## SiGeS₂ [Cm]
rVV10 results
density: 2.916 g/cm³
mean distance to the nearest neighbour: 2.230 Å
mean distance from Si to its 4 nearest neighbours: 2.323 Å
mean distance from Ge to its 4 nearest neighbours: 2.361 Å

## Ca₂MgNAs [P4/mmm]
DFT (PBEsol) results
volume: 18.8 Å³ per atom

## titanium ditelluride [Fd3̄m]
HSE06 hybrid DFT results
lowest optical phonon at the zone centre (negative if imaginary): 71.05 cm⁻¹

## AgGaCl₃Br [P1]
DFT (PBEsol) results
formation energy: -0.92 eV per atom

## PbGeSi₃ [R3m], constrained to the SnGeSi₃ lattice
r2SCAN meta-GGA results
density of states within about 0.2 eV of the Fermi level: 0.108 states/eV per atom

## ZrW₂AlC₂ [P6₃/mmc]
BEEF-vdW results
density of states within about 0.4 eV of the Fermi level: 0.459 states/eV per atom

## 1T-NbSe2 [P-3m1], +1.8% shear strain between [11-20] and [0001]
GFN1-xTB (tight binding) results
lowest optical phonon at the zone centre (negative if imaginary): 102.9 cm⁻¹

## Ga4AlAs3Sb2 [R3m]
r2SCAN meta-GGA results
volume: 25.2 Å³ per atom